Computed values

TASK predicts that SrIr2Si2 [I4/mmm] has a DOS within ~0.2 eV of E_F of 0.221 states/eV per atom.